We ran PBEsol + Landauer transport on Ni at the Σ3 (112)[1-10] symmetric tilt grain boundary in fcc Rh (substituting for Rh, 1.41 solute atoms per nm²) (remark: the same calculation in r2SCAN missed its lab check on pure metals' clean boundaries; what a magnetic solute adds depends strongly on the functional; the functionals differ on the solute's moment; may not be converged; its magnetic state is unsure) and found that its segregation-induced change in GB specific resistance is 0.008 fΩ m², its area-specific resistance is 0.394 fΩ m², its mean electron reflection probability is 47.5 % and its Landauer G/A is 1.205 ×10¹⁵ S/m². When a pair made of a Ti-on-Si substitution and the H interstitial in 4H-silicon carbide (Si(k) site, total magnetization 0 μ_B (q = +1) and 1 μ_B (q = 0)) is calculated with HSE06 + one-dimensional multiphonon theory (remark: one charge is never the lowest (negative U); from an extrapolated curve; other routes probably dominate; such values missed their lab check badly, and real capture can be far faster), the direct multiphonon electron capture cross-section at 300 K, charge state +1 is 7.8e-15 cm², the direct multiphonon electron capture cross-section at 150 K, charge state +1 is 1.2e-14 cm², the direct multiphonon electron capture cross-section at 450 K, charge state +1 is 7e-15 cm², the electron capture coefficient Cn at 300 K by direct multiphonon capture, initial charge state +1 is 1.5e-07 cm³/s and the local Arrhenius activation energy of the electron-capture cross-section σn at about 300 K, trap charge +1 before capture is -0.01 eV. When the reaction SiF2CH3* → CH3* + SiF2* on Si-terminated HfSi(210) (axes b < c < a) is calculated with harmonic transition-state theory on optB88-vdW//rev-vdW-DF2 (remark: the same calculation in rev-vdW-DF2 missed its lab check on barriers), the log10 k_fwd (s⁻¹) at 200 °C is 2.6, the log10 k_fwd (s⁻¹) at 300 °C is 4.4, the log10 k_fwd (s⁻¹) at 400 °C is 5.7 and the log10 of the backward rate constant in site⁻¹ s⁻¹ at 300 °C and unit coverages is 12.0. When one Xe atom on free-standing monolayer h-BN with a 16-atom hole (four rings, fused as in pyrene) whose 10 rim atoms each carry one H (weakly bound in the physisorption well above the upper face, relaxed defect asymmetric between its faces) is calculated with HSE06-D3(BJ) on r2SCAN+rVV10 geometries, the calculated Γ–Γ electronic gap with 122 membrane atoms per supercell is 5.78 eV. When an isolated Fe adatom on Pt(111) is calculated with r2SCAN+rVV10 (remark: this method missed its lab check on barriers), the hopping barrier along the easiest diffusion direction is 0.231 eV. We ran PBE0-D3(BJ) on r2SCAN+rVV10 geometries on the reaction Si-O + H2 → Si-H + H-O of one molecule with one Si-O bond in amorphous phase of ZrSiO₄ (at the bond giving the lowest saddle point located) (remark: barely checked against measurements; a learned potential made the glass; probably about 0.2 eV too low, to judge by coupled cluster on molecules; the search is unsure in glasses with a metal; the attacked bond doesn't fully break) and found that its barrier to reaction from the molecule's energetically most favourable state beside the bond is 1.35 eV. When the reaction C2* → 2 C* on Al-terminated D023-ZrAl3(110) is calculated with rev-vdW-DF2 (remark: not checked against measurements), the reaction energy with each species adsorbed separately is 0.29 eV. When the aqueous cleavage of the Si-O bond of Si(OH)2-O in the ring Si(OH)2O(Si(OH)2O) (a cluster model of strained SiO2) by HF with H3O⁺ (1 M pre-complexed etchant, +3 explicit H2O, associative route) is calculated with LC-ωPBE-D3(BJ)/SMD//B3LYP-D4 (remark: this method missed its lab check), the Gibbs free energy of the intermediate (adduct) relative to the separated reactants at 25 °C is -7.5 kJ/mol. When a Si dangling bond (backed by two Si and one Ge, a model of the Pb1 centre) near the interface of SiO2 on Si0.5Ge0.5(001) strained to Si (1.0 Å into the Si0.5Ge0.5 from interface 1, total charge 0, reaction: Si• + HCl → Si-Cl + H) is calculated with RPBE (remark: one path at one site in one model; a route with other bond changes is lower; not checked against measurements), the energy of the transition state with respect to the neutral dangling bond plus free HCl is 2.40 eV. When the band of the symmetric N-H stretch of NH2 bonded to two Ir (2 modes per cell) at the reacting site after the step N2H4 → NH2* + NH2* (N2H4 dissociates at its N-N bond) on bare (111)-oriented Ir (slab model with a cell area of 1.0 nm²) is calculated with DFT (PBEsol) (remark: such values missed their lab check in r2SCAN+rVV10; the product may have lower forms), the mean harmonic wavenumber weighted by IR intensity is 3313 cm⁻¹. When a pair made of a Ga antisite on the As site and a S-on-As substitution in zinc-blende gallium arsenide in F4̄3m (charge 0, spin 1/2, about C1 symmetry, nucleus: As with 4 Ga at 2.45 to 2.49 Å, 3.94 Å from the atom with the most spin) is calculated with HSE06 hybrid DFT (remark: sensitive to the k-mesh; the isotropic part lacks core polarization; in a test radical the isotropic part was over 25% off the all-electron value), the smallest-magnitude principal value of the ⁷⁵As hyperfine tensor is 36.6 MHz, the ⁷⁵As principal hyperfine coupling constant of intermediate magnitude is 39.4 MHz and the ⁷⁵As A-tensor principal value A3 (ordered by increasing magnitude) is 108 MHz. When a C atom (bonded to 1 H at 1.10 Å and 3 Si at 1.81 to 1.84 Å; bonded to the added H; 0.7 Å into the 4H-SiC from the interface) at interstitial H (charge -1; 1.7 Å into the 4H-SiC from the interface) in a stack of SiO₂ on a 4H-SiC(11̄00) substrate is calculated with PBEsol ΔSCF on HSE06 geometries (remark: atoms' shifts narrowly missed their lab check; one small model of the interface), the C 1s XPS peak shift toward higher binding energy relative to the mean line inside defect-free 4H-SiC is -0.77 eV, the initial-state contribution to the C 1s core-level shift relative to the mean line position inside defect-free 4H-SiC is -1.06 eV and the total minus initial-state C 1s core-level shift, both referenced to the mean line inside defect-free 4H-SiC is 0.29 eV. When the reaction Cu* + HCl(g) + 2 CO(g) → Cu vacancy holding 1 H + CuCl(CO)2(g) at a top Cu atom (originally bonded to 1 O) on bare (111) facet of Cu₂O (in-plane supercell area: 1.24 nm2) is calculated with RPBE//r2SCAN+rVV10 (remark: not checked against measurements; its electronic state is in doubt), the overall reaction energy per removed atom is -1.42 eV. We ran binary-encounter-Bethe (BEB) theory on G0W0 levels//ωB97X-D3(BJ) on gaseous Ir(C5Me5)(CO) (name: carbonyl(pentamethylcyclopentadienyl)iridium) (remark: not checked against measurements; a ground state's spin is unsure) and found that its electron-impact total ionization cross section (TICS) at 8 eV is 0.528 Å², its electron-impact total ionization cross section (TICS) at 10 eV is 2.04 Å², its electron-impact total ionization cross section (TICS) at 12 eV is 3.92 Å², its electron-impact total ionization cross section (TICS) at 15 eV is 7.55 Å², its electron-impact total ionization cross section (TICS) at 20 eV is 15.6 Å² and its electron-impact total ionization cross section (TICS) at 30 eV is 27.0 Å². We ran r2SCAN+rVV10 on the band of the Si-N stretch of N bonded to two C and Si (mixed with the skeletal bend at Si bonded to two C, N and O; skeletal bend at N bonded to two C and Si; one mode per cell) at the reacting site after the step O-H* + SiMe3(NC4H8) → O-SiMe2(NC4H8)* + CH4 on amorphous SiO₂ surface with 4.1 OH groups per nm² (slab model with a cell area of 1.5 nm²) (remark: such values missed their lab check in r2SCAN+rVV10; one small patch, and a learned potential made the glass; the product may have lower forms; less sure, as it couples to atoms that were held) and found that its harmonic vibrational frequency is 477 cm⁻¹ and its harmonic freq. (deuterated, H → D) is 426 cm⁻¹. When the aqueous cleavage of the In-As bond of In(OH)2(H2O)-AsH2 (a cluster model of InAs) by water (2 further explicit waters, in pure water, hydrolysis) is calculated with ωB97M-V/C-PCM//B3LYP-D4 (remark: this method missed its lab check; the change with temperature is unreliable; the metal has fewer neighbors than in many solids, so may react far more easily than its film; the metal may hold too few waters; ωB97M-V's barriers on metals are below measured ones), the log10 of the pseudo-first-order Eyring rate constant per bond in s⁻¹ at 80 °C in pure water is -5.5 and the log10 of the pseudo-first-order Eyring rate constant per bond in s⁻¹ at 160 °C in pure water is -3.1.